Simulation summary

We ran PW91 on SnSiO4 in Cmmm (ε_biax = +0.75% in the (010) plane) and found that its energy relative to the unstrained cell is 2.366 meV/atom and its mean in-plane stress, positive in tension is 4.747 GPa.

When GaAlAs2 in P3m1 (ε_biax = +3.6% in the (0001) plane) is calculated with GFN1-xTB (tight binding), the energy relative to the unstrained cell is 21.73 meV/atom and the mean in-plane stress, positive in tension is 3.903 GPa.

We ran PET-OMat-S (machine-learned potential) on LaYPt4Ga4 in P4mm (+1% biaxial strain in the (001) plane) and found that its energy relative to the unstrained cell is 0.541 meV/atom and its mean in-plane stress, positive in tension is 0.426 GPa.

When rock salt YbSe (ε_biax = +3% in the (001) plane) is calculated with TPSS (remark: 4f levels left out), the energy relative to the unstrained cell is 18.46 meV/atom and the mean in-plane stress, positive in tension is 3.572 GPa.

We ran DFT (PBE) on InGa2AlSb4 in Cm (+1.5% uniaxial strain along [100]) and found that its energy relative to the unstrained cell is 1.636 meV/atom and its uniaxial stress, positive in tension is 1.130 GPa.

When MnFe2Al in R-3m (-1% biaxial strain in the (11-20) plane) is calculated with SevenNet-l3i5+D3(BJ) (machine-learned potential), the energy relative to the unstrained cell is 2.702 meV/atom and the mean in-plane stress, positive in tension is -3.944 GPa.

When NaFeAs in P4/nmm (+1% [001] uniaxial strain) is calculated with PET-OMat-S (machine-learned potential), the energy relative to the unstrained cell is 0.172 meV/atom and the uniaxial stress, positive in tension is 0.303 GPa.

We ran MACE-MPA-0 (machine-learned potential) on WSnS4 in Imma (under biaxial strain of -3% in the (001) plane, other dimensions fixed) and found that its energy relative to the unstrained cell is 14.86 meV/atom and its mean in-plane stress, positive in tension is -3.917 GPa.

When Sn5S3Se7 in Cm (+1.2% shear strain between [010] and [100]) is calculated with PBE+D3(BJ), the energy relative to the unstrained cell is 0.362 meV/atom and the shear stress is 0.398 GPa.

We ran SevenNet-0 (machine-learned potential) on AgCdVO4 in Pnma (-3.6% [001] uniaxial strain) and found that its energy relative to the unstrained cell is 3.721 meV/atom and its uniaxial stress, positive in tension is -2.272 GPa.

We ran DFT (PBEsol) on MgBiVO5 in P21/c (ε_biax = +2.4% in the (001) plane) and found that its energy relative to the unstrained cell is 5.897 meV/atom and its mean in-plane stress, positive in tension is 2.945 GPa.

We ran PBEsol+D3(BJ) on LiInO2 in I41/amd (under biaxial strain of +3% in the (001) plane, other dimensions fixed) and found that its energy relative to the unstrained cell is 18.70 meV/atom and its mean in-plane stress, positive in tension is 8.376 GPa.

We ran PET-MAD-S 1.6 (machine-learned potential) on T-La2CuO4 in I4/mmm (-1% [001] uniaxial strain) and found that its energy relative to the unstrained cell is 0.890 meV/atom and its uniaxial stress, positive in tension is -2.109 GPa.

We ran GFN1-xTB (tight binding) on Al6P5As in P3m1 (under biaxial strain of +2% in the (0001) plane, other dimensions fixed) and found that its energy relative to the unstrained cell is 8.132 meV/atom and its mean in-plane stress, positive in tension is 2.880 GPa.

We ran PET-OMat-S (machine-learned potential) on Sr3TiMoO7 in I4mm (ε_biax = +1% in the (100) plane) and found that its energy relative to the unstrained cell is 1.991 meV/atom and its mean in-plane stress, positive in tension is 2.317 GPa.

When layered perovskite Sr2MoO4 in I4/mmm (ε_biax = +1.5% in the (001) plane) is calculated with PET-OMAD-S (machine-learned potential), the energy relative to the unstrained cell is 5.451 meV/atom and the mean in-plane stress, positive in tension is 4.017 GPa.